## Ni4Cu4GaAl7 [P-43m], element: Cu, hole: whole
r²SCAN, with a whole hole results
energy of the first inflection in the copper K-edge XANES in the full core-hole (FCH) approximation: 8994.1 eV
position of the lowest-energy peak in the copper K-edge X-ray absorption spectrum calculated with a full 1s core hole: 9009.1 eV
absorption cross-section at the first Cu K-edge peak with a full core hole: 0.0245 Mb
position of the most intense feature in the copper K-edge spectrum calculated with a full 1s hole: 9019.0 eV

## Cu2MoTe4 [I-42m], element: Cu, hole: whole
r²SCAN, with a whole hole results
energy of the first inflection in the copper K-edge XANES in the full core-hole (FCH) approximation: 8992.7 eV
position of the lowest-energy peak in the copper K-edge X-ray absorption spectrum calculated with a full 1s core hole: 8999.2 eV
absorption cross-section at the first Cu K-edge peak with a full core hole: 0.0321 Mb
position of the most intense feature in the copper K-edge spectrum calculated with a full 1s hole: 8999.2 eV